the intermediate in the aqueous cleavage of the Si-O bond of Si(OSiH3)(OH)2-OSiH3 (a cluster model of SiO2) by water (1 further explicit water, in pure water, associative path; at this point: adduct) was studied in B3LYP-D4/C-PCM, where its Si-O bond distance (bond to the leaving group) equals 2.027 Å.

Within DFT-r2SCAN, B on Ga's site next to Li on Ga's site in wurtzite GaN [P63mc] (charge -2, C1 symmetry, local vibrational mode: the 5th highest of 8 found about its light atoms, mainly a stretch of N-B, in a phonon gap) (remark: further local modes may be missing) is found to have a fraction of the mode's kinetic energy localized on the defect's B atom of 0.33, a fraction of the mode's kinetic energy on one N atom 1.72 Å from the defect B atom of 0.28, a fraction of the mode's kinetic energy on one N atom 1.69 Å from the defect B atom of 0.09, a fraction of the mode's kinetic energy on one N atom 1.70 Å from the defect B atom of 0.07, a kinetic energy fraction of the mode localized on a N atom near the defect of 0.03 and an angle of the mode eigenvector to the crystallographic c axis at the defect's boron atom of 17 deg.

The reaction O-H* + AlMe3 → O-AlMe2* + CH4 (first ligand exchange) on β-Si3N4(0001) with OH at 6.0 × 10¹⁴ cm⁻² and NH at 6.0 × 10¹⁴ cm⁻² (1.50 nm² cell) was studied in HSE06-D3(BJ)//r²SCAN+rVV10 (remark: not checked against measurements), where its reactant Ead (negative for exothermic adsorption) equals -1.19 eV, its final-state energy with the by-product desorbed, referenced to the isolated reactants equals -2.00 eV, its overall reaction energy at the most favourable site found (isolated reactants → isolated products) equals -2.19 eV, its ΔE (separated reactants → adsorbed products, before desorption) equals -2.27 eV and its energy change on desorption of the product molecule (adsorbed → gas) equals 0.27 eV.

Al on Hf's site next to interstitial H in HfZrO4 [Pc] (polar orthorhombic phase, Hf and Zr in alternate (001) planes, charge -1, spin 1/2, about C1 symmetry, nucleus: Zr with 7 O at 2.04 to 2.31 Å, 3.55 Å from the atom with the most spin) was studied in DD-PBE0 on HSE06 geometries (remark: this charge is never the stable one), where its Voronoi spin population of the atom equals 0.006 electrons.